formula, system, functional, remark, result
wurtzite GaN co-doped with Be (16.7% of cation sites) and Si (16.7% of cation sites), "stress-free, one quasi-random Ga32Be8Si8N48 cell, single domain", r2SCAN, not checked against measurements, "piezoelectric constant e33 0.56 C/m²; piezoelectric constant e31 -0.22 C/m²; piezoelectric constant e15 -0.15 C/m²; piezoelectric constant e31,f of a clamped film -0.35 C/m²"
"Al₀.₈₃Sc₀.₁₇N (wurtzite), Ga content 8.33% of cation sites", "stress-free, one quasi-random Al36Sc8Ga4N48 cell, single domain", r²SCAN+rVV10, not checked against measurements, "piezoelectric constant e33 1.87 C/m²; piezoelectric constant e31 -0.67 C/m²; piezoelectric constant e15 -0.29 C/m²; piezoelectric constant e31,f of a clamped film -1.46 C/m²"
"Pca2₁ HfO₂ with 6.25% Y on cation sites, compensated by vacancies on 1.56% of O sites", "(111) film at -3% biaxial strain, one quasi-random Hf30Y2O63 cell, single domain, axis 1 the long one and 3 along the polarization as counted from fluorite", LDA, not checked against measurements, piezoelectric constant e33 -2.21 C/m²; piezoelectric constant e31 -0.53 C/m²; piezoelectric constant e32 -1.61 C/m²; piezoelectric constant e15 0.04 C/m²; piezoelectric constant e24 0.86 C/m²
ferroelectric Pca21-phase Hf₀.₇₅Zr₀.₂₅O₂ with uncompensated V_O (6.25% of O sites), "stress-free, one quasi-random Hf24Zr8O60 cell, single domain, axis 1 the long one and 3 along the polarization as counted from fluorite", HSE06, not checked against measurements, piezoelectric constant e33 -1.58 C/m²; piezoelectric constant e31 -1.43 C/m²; piezoelectric constant e32 -1.33 C/m²; piezoelectric constant e15 -0.17 C/m²; piezoelectric constant e24 0.54 C/m²
"Pca2₁ ZrO₂ with 6.25% Sc on cation sites, compensated by vacancies on 1.56% of O sites", "(111) film at +2% biaxial strain, one quasi-random Zr30Sc2O63 cell, single domain, axis 1 the long one and 3 along the polarization as counted from fluorite", LDA, not checked against measurements, piezoelectric constant e33 -1.31 C/m²; piezoelectric constant e31 -1.33 C/m²; piezoelectric constant e32 -1.70 C/m²; piezoelectric constant e15 -0.17 C/m²; piezoelectric constant e24 0.91 C/m²
wurtzite GaN co-doped with Zn (33.3% of cation sites) and Nb (16.7% of cation sites), "stress-free, one quasi-random Ga24Zn16Nb8N48 cell, single domain", r²SCAN+rVV10, not checked against measurements, "piezoelectric constant e33 1.47 C/m²; piezoelectric constant e31 -0.42 C/m²; piezoelectric constant e15 -0.17 C/m²; piezoelectric constant e31,f of a clamped film -1.04 C/m²"
"GaN (wurtzite), La content 8.33% of cation sites", "(0001) film at -1% biaxial strain, one quasi-random Ga44La4N48 cell, single domain", r2SCAN, not checked against measurements, "piezoelectric constant e33 0.73 C/m²; piezoelectric constant e31 -0.54 C/m²; piezoelectric constant e15 -0.41 C/m²; piezoelectric constant e31,f of a clamped film -0.76 C/m²"
wurtzite-type Al₀.₇₅Sc₀.₂₅N containing Ti at 12.5% of cation sites and charge-balancing cation vacancies at 4.17% of cation sites, "stress-free, one quasi-random Al28Sc12Ti6N48 cell, single domain", HSE06, not checked against measurements; functionals disagree widely, piezoelectric constant e33 3.87 C/m²